Relaxed structures from a DFT study of a Ga vacancy near the interface of Si3N4 on the polar faces of Al0.25Ga0.75N

They can include metastable forms and reference structures, such as a clean host or a free molecule. Learned potentials proposed many of the starting structures, and made any amorphous part.

A periodic cell (Al40Ga109H42N292Si100, charge +2, net moment 1 μB), relaxed in HSE06:
583
Lattice="11.0371 11.4701 0 -11.9201 11.4701 0 -0.3003 -0.2072 23.7841" pbc="T T T"
H -4.23 10.348 0.04
N 9.789 12.636 0.273
N 0.037 6.636 0.529
N -1.732 12.67 0.476
N -0.404 18.083 0.532
Al 0.578 1.623 0.562
N -2.301 4.416 0.658
N -2.755 15.868 0.682
N 0.715 3.535 0.792
N 2.126 8.906 0.838
N -0.922 9.69 0.826
N -7.223 11.094 0.842
N 4.314 11.077 0.758
N -4.95 13.442 0.827
N 6.58 13.452 0.813
N 3.401 14.174 0.824
N 0.309 14.985 0.833
N -5.845 16.48 0.783
N 5.652 16.495 0.756
N 1.702 20.336 0.82
N -1.345 21.118 0.782
N -3.175 7.374 0.918
N -6.233 8.037 0.92
N 5.247 8.041 0.902
N -8.138 14.133 0.913
N 2.672 17.254 0.94
N -3.616 18.823 0.907
N 3.096 5.808 0.972
N -4.03 10.43 1.025
N 7.499 10.419 0.972
N 1.199 11.887 0.954
N -10.295 11.815 1.071
Al 9.298 10.953 1.227
Ga -3.185 13.96 1.245
Ga 8.338 13.974 1.163
Ga -1.346 7.871 1.321
Al -2.242 10.976 1.319
Ga -1.774 19.307 1.333
Ga 2.555 4.104 1.433
Ga -0.537 4.884 1.374
Ga -3.651 5.576 1.431
Al 4.77 6.272 1.448
Ga 1.786 7.065 1.361
Al 0.837 10.195 1.419
Ga 6.115 11.732 1.383
Ga 2.928 12.36 1.425
Al -0.038 13.146 1.351
Ga -6.238 14.655 1.424
Ga 5.253 14.66 1.373
Ga -0.968 16.331 1.393
Ga -4.086 17.031 1.446
Al 4.322 17.73 1.45
Ga 1.356 18.495 1.37
Ga -4.496 8.632 1.546
Ga 7.003 8.624 1.513
Ga -7.588 9.306 1.512
Ga 3.908 9.334 1.483
Ga -5.413 11.741 1.452
Ga 2.143 15.552 1.45
Al 0.392 21.565 1.499
Ga -8.634 12.328 1.622
N -2.594 2.51 3.202
N -2.27 10.937 3.238
N 9.267 10.926 3.167
N -0.488 4.842 3.3
N -1.375 7.844 3.284
N 0.861 10.074 3.326
N 6.112 11.664 3.343
N -0.082 13.216 3.27
N -3.14 13.971 3.258
N 5.245 14.782 3.34
N -0.953 16.295 3.305
N -1.841 19.269 3.285
N 0.411 21.302 3.282
N 2.609 4.077 3.392
N -3.624 5.532 3.358
N -6.631 6.308 3.371
N 4.847 6.334 3.369
N 1.742 7.121 3.365
N 6.962 8.6 3.425
N -7.571 9.295 3.435
N 3.91 9.319 3.409
N -5.468 11.677 3.402
N 3.068 12.411 3.373
N -6.274 14.778 3.379
N 2.153 15.489 3.397
N -4.097 16.995 3.367
N 1.327 18.493 3.366
N -4.525 8.607 3.455
N -8.625 12.418 3.691
Al 3.083 5.883 3.915
Ga -0.935 9.662 3.93
Ga 7.448 10.394 3.941
Ga 1.254 11.918 3.911
Ga -1.819 12.71 3.944
Ga 6.548 13.472 3.897
Al 2.625 17.254 3.923
Ga -1.305 21.082 3.893
Ga -2.257 4.289 3.955
Ga -0.028 6.667 3.996
Ga -3.143 7.342 3.978
Al -6.251 8.055 4.02
Al 5.233 8.086 4.005
Al 2.15 8.87 3.994
Ga -4.045 10.434 3.976
Ga 4.36 11.139 4.023
Ga 9.417 12.585 4.004
Ga -4.921 13.471 3.951
Ga 3.477 14.206 3.981
Ga 0.373 14.981 3.96
Ga -2.708 15.744 3.951
Al -5.818 16.526 3.983
Al 5.668 16.515 3.969
Ga -0.459 18.066 3.971
Ga -3.58 18.788 3.971
Al 1.696 20.257 3.971
Ga 0.916 3.831 4.094
Ga -7.172 11.075 4.121
Ga -7.998 14.281 4.069
N -9.931 12.436 4.301
N -10.019 12.068 5.669
N 3.021 5.853 5.841
N 2.588 17.292 5.849
N -1.316 1.226 5.857
N 0.808 3.578 5.942
N -2.196 4.299 5.893
N -5.342 5.03 5.852
N -0.011 6.562 5.937
N -3.121 7.354 5.911
N -6.257 8.112 5.898
N 5.218 8.136 5.883
N -9.263 8.827 5.885
N 2.185 8.856 5.893
N -0.925 9.65 5.879
N -4.032 10.449 5.924
N 7.465 10.46 5.891
N 1.275 11.929 5.885
N -1.804 12.694 5.895
N -4.91 13.427 5.917
N 6.596 13.423 5.869
N 3.486 14.209 5.921
N 0.355 15.008 5.915
N -2.649 15.769 5.9
N -5.784 16.528 5.864
N -0.45 18.026 5.928
N -3.558 18.839 5.906
N -1.345 21.138 5.853
N -7.057 11.107 6.041
N 4.401 11.129 5.971
N -7.971 14.269 5.98
Ga -10.584 10.126 6.423
Ga 0.456 1.748 6.502
Ga -2.692 2.513 6.518
Ga -3.592 5.561 6.501
Ga -6.682 6.303 6.519
Ga 4.806 6.335 6.522
Al 1.744 7.108 6.497
Ga -1.353 7.884 6.543
Ga -4.482 8.639 6.513
Ga 7.003 8.643 6.501
Al -7.549 9.335 6.546
Al 3.918 9.369 6.52
Ga 0.849 10.15 6.549
Ga -2.246 10.916 6.549
Ga 9.249 10.886 6.545
Al 6.137 11.679 6.518
Ga -3.129 13.969 6.522
Ga 5.253 14.721 6.527
Ga 2.151 15.507 6.522
Al -0.914 16.269 6.517
Ga -4.012 17.037 6.502
Al 1.306 18.543 6.482
Ga -1.771 19.343 6.516
Ga 2.634 4.087 6.584
Al -0.496 4.831 6.555
Al -5.322 11.677 6.559
Ga 3.034 12.429 6.559
Ga -8.325 12.467 6.606
Ga -0.036 13.205 6.557
Ga -6.186 14.756 6.566
N -2.689 2.499 8.44
N -0.466 4.791 8.428
N -3.63 5.549 8.431
N 1.745 7.096 8.382
N 6.968 8.632 8.439
N -7.528 9.321 8.425
N 3.943 9.329 8.406
N -10.592 10.224 8.42
N 6.123 11.686 8.418
N -0.908 16.26 8.412
N -4.069 17.03 8.434
N 1.305 18.563 8.371
N 0.46 1.696 8.456
N 2.636 4.017 8.51
N -6.629 6.306 8.474
N 4.847 6.319 8.476
N -1.354 7.909 8.477
N -4.512 8.624 8.453
N 0.863 10.189 8.517
N -2.248 10.912 8.498
N 9.238 10.92 8.475
N -5.354 11.688 8.454
N -8.46 12.479 8.529
N 3.004 12.467 8.518
N -0.005 13.168 8.525
N -3.141 13.972 8.46
N 5.218 14.746 8.48
N -6.257 14.761 8.51
N 2.192 15.472 8.479
N -1.786 19.39 8.456
Ga -2.263 4.312 9.038
Ga -0.018 6.612 9.04
Ga -3.147 7.358 9.025
Al -6.232 8.077 9.038
Al 5.244 8.096 9.031
Ga -2.697 15.782 9.031
Ga -0.459 18.07 9.018
Ga -3.579 18.837 9.012
Ga -1.355 1.235 9.09
Ga 0.865 3.516 9.134
Al -5.353 5.026 9.054
Ga 3.044 5.833 9.113
Ga -9.307 8.86 9.082
Ga 2.174 8.864 9.113
Ga -4.027 10.404 9.103
Ga 7.449 10.41 9.082
Ga -7.132 11.121 9.081
Ga 4.333 11.134 9.059
Al -10.169 11.924 9.146
Ga -1.811 12.704 9.115
Ga -4.91 13.469 9.114
Ga 6.562 13.463 9.09
Al -7.987 14.239 9.129
Al 3.477 14.224 9.101
Ga 0.421 14.984 9.13
Al -5.786 16.513 9.066
Ga 2.598 17.281 9.09
Ga -0.9 9.696 9.2
Al 1.296 11.923 9.166
Ga -1.318 21.171 9.155
N -5.335 4.995 10.944
N -3.124 7.379 10.929
N -6.253 8.079 10.92
N 5.225 8.084 10.915
N -0.448 18.11 10.94
N -3.562 18.855 10.916
N -1.385 1.297 11.028
N -2.268 4.312 10.951
N 2.978 5.844 11.049
N -0.005 6.64 10.956
N 7.449 10.411 11.037
N -7.198 11.045 11.012
N 4.284 11.046 10.995
N -7.999 14.236 11.016
N 3.48 14.234 10.998
N -2.709 15.782 10.951
N -5.776 16.473 10.953
N 2.536 17.312 11.034
N 0.834 3.49 11.119
N -9.295 8.81 11.052
N 2.191 8.806 11.076
N -4.036 10.409 11.061
N -10.221 11.92 11.057
N 1.262 11.92 11.086
N -1.837 12.762 11.056
N -4.867 13.45 11.077
N 6.616 13.448 11.054
N 0.393 14.966 11.123
N -0.908 9.753 11.214
N -1.339 21.227 11.176
Ga -0.497 4.863 11.532
Ga -0.937 16.334 11.526
Al 0.373 1.701 11.641
Al -2.674 2.576 11.572
Ga -3.608 5.619 11.587
Ga -6.684 6.266 11.561
Ga 4.799 6.271 11.568
Ga -1.372 7.901 11.613
Ga -4.486 8.592 11.574
Ga 6.996 8.595 11.563
Al -7.544 9.258 11.596
Al 3.94 9.265 11.603
Ga -5.442 11.637 11.611
Ga 6.039 11.635 11.59
Al -0.071 13.177 11.647
Al -3.116 14.048 11.583
Ga -6.231 14.701 11.648
Ga 5.243 14.696 11.633
Ga -4.039 17.092 11.579
Ga -1.806 19.373 11.593
Al 1.68 7.075 11.686
Ga 9.15 11.026 11.738
Ga -8.436 12.432 11.708
Ga 3.05 12.436 11.7
Al 1.236 18.543 11.667
Ga 2.619 4.057 11.791
Ga -2.335 11.028 11.768
Ga 2.175 15.527 11.78
Ga -10.521 10.116 11.855
Ga 0.956 10.119 11.87
H 0.258 1.488 13.216
H -0.187 12.974 13.224
H -8.255 12.576 13.287
H 3.283 12.591 13.283
N -2.526 2.943 13.374
N 6.975 8.273 13.446
N -5.825 11.503 13.442
N 5.657 11.489 13.418
N -2.971 14.415 13.386
N -1.12 16.67 13.449
N -0.677 5.197 13.455
N -3.397 5.766 13.498
N -6.463 6.1 13.457
N 5.011 6.097 13.463
N -1.493 7.812 13.502
N -4.503 8.275 13.457
N -7.424 8.684 13.549
N -3.837 17.238 13.49
N 0.947 18.631 13.539
N -1.93 19.288 13.485
N 1.388 7.158 13.553
N 4.054 8.685 13.553
N 2.949 4.276 13.668
N -6.347 14.61 13.749
N 5.133 14.608 13.731
N 2.508 15.752 13.657
N -9.9 9.836 13.8
N 1.573 9.835 13.814
N -2.901 11.477 13.816
N 8.582 11.474 13.791
H -0.015 4.534 13.884
Si -2.323 4.563 13.928
H -7.218 9.618 13.937
H 4.263 9.617 13.944
Si -2.763 16.037 13.928
H -0.456 16.007 13.879
Si -3.089 7.409 14.015
Si -5.994 7.612 14.045
Si 5.484 7.611 14.041
H -5.378 14.868 13.968
H 6.1 14.863 13.955
Si -3.526 18.88 13.998
Si -0.219 6.84 14.118
Si -0.66 18.311 14.108
Si -7.372 16.121 14.229
Si 4.107 16.122 14.218
H 0.453 2.648 14.307
Si 2.379 8.349 14.316
H 9.322 10.982 14.343
H 0.007 14.12 14.308
Si 1.939 19.817 14.308
H -2.161 10.988 14.37
Si 5.168 12.82 14.447
Si -4.522 11.198 14.505
Si 6.958 11.19 14.481
Si -6.297 12.831 14.479
Si -3.076 13.201 14.574
Si 8.4 13.194 14.556
N 0.553 3.388 15.01
N 0.11 14.864 15.008
Si 2.17 3.906 15.133
Si -10.577 10.604 15.098
Si 0.892 10.608 15.107
N 6.824 12.857 15.142
Si 1.729 15.381 15.122
N -4.651 12.865 15.17
N -10.39 12.275 15.379
N 1.081 12.279 15.379
N -0.81 10.657 15.53
N -1.246 22.12 15.504
N -2.277 4.311 15.594
N -2.718 15.788 15.594
N -3.029 7.86 15.721
N -8.559 14.218 15.724
N 2.924 14.22 15.705
N -3.467 19.32 15.704
N -1.378 1.836 15.754
N -5.801 7.664 15.758
N 5.676 7.652 15.75
N -4.896 10.19 15.806
N 6.583 10.178 15.781
N 4.214 11.949 15.761
N -7.261 11.957 15.785
N -1.819 13.312 15.771
N -0.399 6.789 15.869
N 4.252 16.314 15.95
N -0.84 18.254 15.86
Si -0.864 3.455 16.023
N 2.799 8.046 16.007
N -8.679 8.052 16.002
Si -1.305 14.932 16.025
N -7.231 16.307 15.963
Si -0.098 0.804 16.113
Si -0.539 12.282 16.138
Si 2.579 12.659 16.139
H -2.445 5.102 16.199
Si -8.901 12.656 16.154
H -2.887 16.574 16.204
N 1.933 5.254 16.261
Si -4.457 8.597 16.303
Si 7.023 8.585 16.279
N 1.494 16.729 16.252
Si -1.685 7.587 16.748
Si -7.119 7.939 16.747
Si 4.364 7.93 16.747
N -10.208 10.02 16.738
N 1.274 10.024 16.744
Si -2.131 19.041 16.739
Si -6.222 10.873 16.789
Si 5.258 10.87 16.764
Si 4.081 14.824 16.842
H 5.958 13.532 16.923
Si -7.4 14.819 16.861
Si 0.476 5.754 17.006
H -5.521 13.532 16.966
Si 0.037 17.22 17.003
Si 3.423 5.396 17.066
Si -0.375 10.201 17.147
Si 2.986 16.874 17.055
Si -0.824 21.66 17.125
Si -8.985 9.164 17.445
Si 2.502 9.169 17.437
N -7.254 9.584 17.384
N 4.233 9.58 17.373
N -0.421 4.215 17.468
N -0.865 15.686 17.471
N -6.252 13.838 17.613
N 5.237 13.84 17.579
H -4.692 6.069 17.699
H -5.137 17.512 17.706
N -0.16 0.309 17.832
N -1.192 8.919 17.787
N -9.348 12.83 17.803
N 2.142 12.834 17.784
N -1.636 20.379 17.77
N -2.095 6.437 17.943
N -0.597 11.784 17.862
N -2.542 17.894 17.938
N 4.041 6.704 17.957
N -4.424 8.778 18.023
N 7.057 8.757 17.994
N 6.38 11.595 18.02
N 3.595 18.184 17.954
N 3.477 4.009 18.081
N -5.109 11.597 18.059
N 3.042 15.486 18.06
H -9.924 12.097 18.188
H 1.577 12.1 18.181
N 0.582 6.752 18.442
H 8.282 13.633 18.435
N 0.141 18.218 18.438
H -3.187 13.611 18.503
Si -3.57 6.014 18.651
Si 7.335 10.354 18.707
Si -4.01 17.461 18.653
Si -4.139 10.369 18.752
Si -9.254 14.198 18.817
Si 2.215 14.21 18.79
N -1.869 2.216 18.929
Si -1.45 3.903 18.89
Si -1.879 15.362 18.905
Si -6.047 12.751 19.039
Si 5.445 12.755 19.001
N -2.29 13.681 18.974
N -3.146 4.448 19.199
Si -0.933 6.523 19.226
N -9.393 8.852 19.188
N 2.095 8.857 19.176
Si 9.874 12.152 19.207
N -3.593 15.898 19.213
Si -1.373 17.981 19.222
N 8.945 10.667 19.309
Si -1.573 12.158 19.272
N -2.525 10.678 19.357
Si -1.39 9.308 19.481
Si -1.842 20.765 19.463
Si -5.011 8.137 19.581
Si 6.472 8.119 19.556
Si 4.249 6.28 19.677
Si 3.803 17.758 19.674
Si 1.584 7.286 19.775
N -6.974 11.405 19.845
N 4.519 11.412 19.805
N 0.842 14.506 19.821
Si 1.136 18.738 19.785
N 1.311 3.036 19.885
N -0.566 4.981 19.925
N -1.012 16.451 19.934
N -8.128 13.753 20.011
N 3.354 13.774 19.978
N 4.959 16.386 20.031
N 2.534 5.873 20.12
N -4.005 6.876 20.107
N -6.616 7.935 20.137
N 4.868 7.921 20.123
N 6.602 9.75 20.144
N -6.537 16.368 20.077
N 2.098 17.337 20.125
N -4.449 18.332 20.102
N -1.603 7.786 20.17
N -4.873 9.763 20.195
N 5.938 13.963 20.226
N -2.05 19.246 20.157
Si -4.405 4.072 20.282
N -5.551 13.951 20.263
Si -4.844 15.527 20.309
Si 1.115 4.689 20.438
N -0.045 9.898 20.433
Si -9.8 10.056 20.428
Si 1.698 10.074 20.414
N -9.828 11.79 20.381
N 1.679 11.797 20.353
N -0.506 21.362 20.424
Si 0.663 16.132 20.463
Si 4.755 9.739 20.636
Si 3.312 12.211 20.644
Si 4.432 14.844 20.61
Si -6.73 9.744 20.679
Si -8.192 12.189 20.679
Si -7.054 14.823 20.652
N -0.559 0.946 20.927
Si 1.058 1.585 20.895
H -0.402 10.71 20.95
Si 0.67 13.077 20.9
H -0.875 22.168 20.934
N -0.949 12.411 20.997
Si -2.812 7.398 21.316
H 0.138 8.254 21.34
Si -3.251 18.858 21.312
H -0.33 19.686 21.341
N 0.68 7.391 21.395
N 0.227 18.835 21.395
N -8.38 9.893 21.541
N 3.116 9.89 21.511
Si 7.221 10.1 21.731
Si -4.248 10.098 21.791
N 7.844 11.788 21.894
N -4.162 4.35 22.025
N -3.57 11.75 22.031
H 7.012 12.366 22.032
N -4.603 15.794 22.052
Si -1.762 1.278 22.231
N 0.78 4.87 22.158
N -1.948 6.056 22.211
N -3.307 8.749 22.194
N 8.182 8.772 22.154
N 5.507 10.143 22.238
N 0.313 16.298 22.177
N -2.401 17.507 22.216
N -1.431 3.075 22.311
N -5.99 10.156 22.293
H -4.376 12.314 22.317
N 3.615 12.412 22.323
N -7.461 15.082 22.321
N 4.05 15.117 22.267
H 5.403 6.121 22.424
H -6.058 6.156 22.4
N -7.93 12.389 22.369
Si -2.125 12.727 22.373
N 1.213 13.767 22.391
N -1.83 14.506 22.385
N 1.466 2.182 22.506
Si -0.182 6.274 22.477
Si -0.628 17.706 22.491
Si -2.559 4.445 22.659
Si -2.981 15.877 22.692
Si 0.273 3.432 22.827
Si 4.034 10.827 22.787
Si -6.184 16.208 22.812
Si 5.291 16.236 22.782
Si -7.482 10.814 22.852
Si 2.966 13.881 22.887
Si -0.085 14.819 22.893
Si -8.51 13.843 22.971
H -1.674 20.869 23.545
H 1.892 8.694 23.602
H -1.27 9.475 23.588
H 1.486 20.112 23.586
H -3.536 7.342 23.694
H -6.51 7.885 23.685
H 4.971 7.884 23.667
H -3.963 18.754 23.68
H 7.022 10.078 23.771
